| formula | symmetry | case | theory | remark | result |
|---|---|---|---|---|---|
| GaAl₅P₄As₂ | Cm | neutral gallium-on-arsenic antisite (GaAs) (next to 2 Al and 2 Ga), 36-atom cell | PBEsol | - | calculated largest eigenvalue gap in the neighborhood of the Fermi level 0.723 eV; calculated HOMO-LUMO gap 0.000 eV |
| FeCuO(100) surface | P4/nmm | 11.3 Å film | PBEsol | not the ground state | net spin moment 1.07 Bohr magnetons per atom |